| Formula | System | Functional | Remark | ω_harm [cm^-1] |
|---|---|---|---|---|
| clean Si(111)-2×2 with adatoms | band of the wag of SiH2 bonded to two Si (one mode per cell) at the reacting site after the step Si2H6(g) → Si2H5* + H* (at an adatom and the nearest rest atom (bare Si and bare Si)), 1.5 nm² cell | rev-vdW-DF2 | the product may have lower forms | 669 |